First-principles data

compound	system	method	remark	transition-state Bader charge of the reacting Ru atom [e]	transition-state Bader charge of the reacting P atom [e]	transition-state Bader charge of the reacting O atom [e]
clean (0001) surface of ruthenium	reaction PC4H11O3* + PC4H10O3* → P2C8H19O5* + H2O* at a full inhibitor layer of butylphosphonic acid (bound by BuPO3H2 → PC4H10O3* + ½ H2; 5.7 per nm²), 1.57 nm² periodic slab model	r2SCAN+rVV10	other bonds change too	0.20	3.39	-1.26